{"formula": "ZrTeHBr", "sg": "R3m", "xc": "r2SCAN+D3(BJ)", "lowest ω_opt(Γ) (< 0 if imaginary) [cm-1]": 107.5}